Calculated properties

Within r²SCAN, Pd5Pt2 (C2/m, No. 12) is found to have a formation enthalpy of -0.02 eV per atom.
Within r²SCAN+U+rVV10, Ag6Cl12Mn (R-3, No. 148) is found to have a formation enthalpy of -0.69 eV per atom.
Rb2Pm2NpS6 (C2/m) was studied in r²SCAN+rVV10, where its formation enthalpy equals -2.05 eV per atom.
Within r²SCAN, La2MgNi3Sb4 (P-4m2, No. 115) is found to have a formation enthalpy of -0.72 eV per atom.
Within r²SCAN, Al3Dy2Ge4 (Cmce, No. 64) is found to have a formation enthalpy of -0.47 eV per atom.
Within r²SCAN, GaY2 (Pnma, No. 62) is found to have a formation enthalpy of -0.51 eV per atom.
Within r²SCAN, Cu3FrS4Ti (P21/m, No. 11) is found to have a formation enthalpy of -0.98 eV per atom.
Within r²SCAN+rVV10, CrCu2Te4 (P-42m, No. 111) is found to have a formation enthalpy of -0.03 eV per atom.
Within r²SCAN, CrRhV (P4/nmm, No. 129) is found to have a formation enthalpy of -0.20 eV per atom.
Within r²SCAN, B8GdTh (Cmmm, No. 65) is found to have a formation enthalpy of -0.65 eV per atom.
PtSc2Y (Immm, No. 71) was studied in r²SCAN, where its formation enthalpy equals -0.69 eV per atom.
Pb3SnCl8 (C2) was studied in r²SCAN+rVV10, where its formation enthalpy equals -1.35 eV per atom.
Within r²SCAN+rVV10, Br6LiSnTl2 (P21/c, No. 14) is found to have a formation enthalpy of -1.01 eV per atom.
Within r²SCAN, AlIrZn2 (I4/mmm, No. 139) is found to have a formation enthalpy of -0.45 eV per atom.
Within r²SCAN, NiPSc2 (Amm2, No. 38) is found to have a formation enthalpy of -1.09 eV per atom.
Within r²SCAN+rVV10, ethanenitrile (P21/c, No. 14) is found to have a formation enthalpy of -0.01 eV per atom.
Within r²SCAN+rVV10, GaSn5Te6 (C2/m, No. 12) is found to have a formation enthalpy of -0.26 eV per atom.
Within r²SCAN, LaPd2Ga2 (I4/mmm) is found to have a formation enthalpy of -0.84 eV per atom.
Within r²SCAN, Cd4Ge5HLiO15 (P-1, No. 2) is found to have a formation enthalpy of -1.68 eV per atom.
Within r²SCAN, Fr3H7Ru (Fmm2, No. 42) is found to have a formation enthalpy of -0.27 eV per atom.
Cu2Mg4Y (P42/mnm, No. 136) was studied in r²SCAN, where its formation enthalpy equals -0.10 eV per atom.
B3Fe10Ga (Fm-3m, No. 225) was studied in r²SCAN, where its formation enthalpy equals -0.09 eV per atom.
Ag5La6Zn (Immm, No. 71) was studied in r²SCAN, where its formation enthalpy equals -0.27 eV per atom.
Within r²SCAN, BClO3Zn2 (R-3c, No. 167) is found to have a formation enthalpy of -1.94 eV per atom.